SevenNet-0 (machine-learned potential) gives BaO4 in #15 (remark: doubtful: it relaxed to a cell whose proportions differ from the given one's by over 8%) a volume per atom of 15 Å³ per atom.